Simulation summary

| compound | space group | theory | ΔE_mix vs. F-43m InP and F-43m InSb [meV atom⁻¹] |
|---|---|---|---|
| In2SbP | P-4m2 | LDA | 49.22 |